Compound	Space group	System	Functional	Electron affinity χ [eV]	experimental value
cubic ZnO (zinc monoxide)	F-43m	(110)-oriented surface, 8.1 Å film	PBEsol+D3	4.36	ZnO (P63mc): electron affinity 4.2 eV (approximate)
trigonal ordered Cd0.5Hg0.5Se0.5Te0.5	P3m1	(11-20)-oriented surface, 4.5 Å film	r²SCAN	3.60	-